Calculations on the (0001) surface of BaTa2O6 [P-31m] with band alignment (HSE06, as a correction to r2SCAN) (remark: about 2.6 eV more on a face of like energy) yield an E_v(InP) − E_v at the HSE06 level of -0.16 eV. Calculations on cubic Cs₂AgBiF₆ (100) [Fm-3m, #225] (against: InP) with band alignment (HSE06, as a correction to r2SCAN+rVV10) (remark: about 1.3 eV more on a face of like energy) yield an E_v(InP) − E_v at the HSE06 level of -0.48 eV and a HSE06 limiting barrier height for carriers from InP of -0.48 eV.